DFT results

Compound & Space group & Case & Method & Remark & Result \\
\hline
Co$_3$CuMo$_3$ & R3m, #160 & 12 GPa & r2SCAN meta-GGA & - & mean density of states in a window of roughly ±0.2 eV centred on E$_F$ 0.732 states/eV per atom; spin polarization P close to the Fermi level -18.70 %; largest atomic spin magnetic moment 1.650 Bohr magnetons \\
Cu4InSn2Sb & Pmm2 & - & DFT (PBEsol) & - & mean density of states in a window of roughly ±0.2 eV centred on E$_F$ 0.353 states/eV per atom \\
Nb2RuCo3 & R-3m & +1.5% biaxial strain in the (0001) plane & SCAN & - & mean density of states in a window of roughly ±0.2 eV centred on E$_F$ 1.447 states/eV per atom \\
CdGeSe & P3m1, #156 & - & mBEEF & - & mean density of states in a window of roughly ±0.2 eV centred on E$_F$ 0.308 states/eV per atom; average v$_F$ 6.785 10⁵ m/s \\
Cu2VAlO4 & P-3m1 & - & r2SCAN meta-GGA & - & mean density of states in a window of roughly ±0.2 eV centred on E$_F$ 0.286 states/eV per atom; spin polarization P close to the Fermi level 100 %; largest atomic spin magnetic moment 1.783 Bohr magnetons \\
Ag$_6$Au$_2$Mn & P$\bar{1}$, #2 & +2% [100] uniaxial strain & vdW-DF-cx & - & mean density of states in a window of roughly ±0.2 eV centred on E$_F$ 0.348 states/eV per atom; spin polarization P close to the Fermi level -20.97 %; largest atomic spin magnetic moment 3.951 Bohr magnetons \\
IrSn$_4$ & Ccce, #68 & (010) biaxial strain, ε = -1.2% & DFT (PBEsol) & doubtful & mean density of states in a window of roughly ±0.2 eV centred on E$_F$ 0.367 states/eV per atom \\
Au$_4$Ca$_2$GaGe$_3$ & P$\bar{4}$m2, #115 & +1% [001] uniaxial strain & DFT-LDA & - & mean density of states in a window of roughly ±0.2 eV centred on E$_F$ 0.410 states/eV per atom \\
AgAuCu$_2$In$_2$ & P3m1, #156 & - & PBEsol+SOC & - & mean density of states in a window of roughly ±0.2 eV centred on E$_F$ 0.246 states/eV per atom \\
AgAl$_2$S$_4$ & P$\bar{4}$2m, #111 & (001) biaxial strain, ε = +1.5% & r2SCAN meta-GGA & - & mean density of states in a window of roughly ±0.2 eV centred on E$_F$ 0.671 states/eV per atom; energy relative to the unstrained structure 2.859 meV/atom; mean in-plane stress σ$_∥$ (positive = tensile) 1.253 GPa \\
Zr2Te & Cmcm & -1.5% biaxial strain in the (010) plane & rMS-RPBEl & - & mean density of states in a window of roughly ±0.2 eV centred on E$_F$ 0.648 states/eV per atom \\
TiW$_8$ & I4/mmm, #139 & - & DFT (PBEsol) & - & mean density of states in a window of roughly ±0.2 eV centred on E$_F$ 0.355 states/eV per atom \\
Ca$_2$CdCo$_3$ & R$\bar{3}$m, #166 & 120° magnetic order & DFT (PBEsol) & - & mean density of states in a window of roughly ±0.2 eV centred on E$_F$ 1.241 states/eV per atom; largest atomic spin magnetic moment 0.833 Bohr magnetons; ΔE with respect to the parallel-spin start 134.9 meV per Co atom \\
CrTi$_8$ & I4/mmm, #139 & - & BEEF-vdW & - & mean density of states in a window of roughly ±0.2 eV centred on E$_F$ 1.931 states/eV per atom \\
Ni$_4$SbZr & F$\bar{4}$3m, #216 & - & SOGGA & - & mean density of states in a window of roughly ±0.2 eV centred on E$_F$ 0.634 states/eV per atom; spin polarization P close to the Fermi level -32.68 %; largest atomic spin magnetic moment 0.246 Bohr magnetons \\
AlCoIrMn & P4/nmm, #129 & - & r2SCAN meta-GGA & - & mean density of states in a window of roughly ±0.2 eV centred on E$_F$ 0.602 states/eV per atom; spin polarization P close to the Fermi level 25.53 %; Voigt–Reuss–Hill shear modulus 96.82 GPa; Hill Young's modulus E$_H$ 245.6 GPa; second-order elastic constant C$_{11}$ 329.6 GPa; second-order elastic constant C$_{12}$ 64.87 GPa \\
GaMgNi$_2$ & Fm$\bar{3}$m, #225 & - & LAK & - & mean density of states in a window of roughly ±0.2 eV centred on E$_F$ 0.647 states/eV per atom; average v$_F$ 4.933 10⁵ m/s \\
Fe$_2$Si & P$\bar{6}$2m, #189 & 3 GPa & r2SCAN meta-GGA & - & mean density of states in a window of roughly ±0.2 eV centred on E$_F$ 0.490 states/eV per atom; spin polarization P close to the Fermi level -62.93 %; largest atomic spin magnetic moment 2.544 Bohr magnetons \\
MoReSe$_6$Ti & Cm, #8 & same cell size and shape as TiMoReS$_6$ & rev-vdW-DF2 & - & mean density of states in a window of roughly ±0.2 eV centred on E$_F$ 0.313 states/eV per atom \\
PdIr2Si2 & P-3m1 & - & r2SCAN meta-GGA & - & mean density of states in a window of roughly ±0.2 eV centred on E$_F$ 0.520 states/eV per atom; second-order elastic constant C$_{11}$ 311.1 GPa; second-order elastic constant C$_{12}$ 213.8 GPa; second-order elastic constant C$_{13}$ 177.0 GPa; second-order elastic constant C$_{33}$ 196.5 GPa; second-order elastic constant C$_{44}$ 17.29 GPa \\
CuGa$_2$Ti$_6$ & P$\bar{6}$2m, #189 & - & HSE06 hybrid DFT & - & mean density of states in a window of roughly ±0.2 eV centred on E$_F$ 0.676 states/eV per atom \\
CoIn$_8$ & P$\bar{6}$2m, #189 & (0001) biaxial strain, ε = +1.5% & MS-B86bl & - & mean density of states in a window of roughly ±0.2 eV centred on E$_F$ 0.436 states/eV per atom \\
TiTaIrNi5 & Pmm2 & - & r2SCAN meta-GGA & doubtful & mean density of states in a window of roughly ±0.2 eV centred on E$_F$ 0.314 states/eV per atom \\
BSbSe & R$\bar{3}$m, #166 & - & r²SCAN+rVV10 & - & mean density of states in a window of roughly ±0.2 eV centred on E$_F$ 0.127 states/eV per atom \\